Computed values

Crystal; Symmetry; Theory; Calculated direct gap Eg^dir [eV]
KBa2NbO5; I4/mcm; HSE06 hybrid DFT; 3.39
Sr2ZrO4; Cmce; r²SCAN+rVV10; 4.08
Na2BeH4; P2_1/m; HSE06 hybrid DFT; 6.01
AgPo2I; P2_1/c; HSE06 hybrid DFT; 1.44
BaCuN; C2/c; HSE06 hybrid DFT; 0.53
delafossite LaCuO2; R-3m; HSE06 hybrid DFT; 3.94
YAgSe2; Pnma; HSE06 hybrid DFT; 2.77
Cs2Cd2O3; C2/m; HSE06 hybrid DFT; 2.35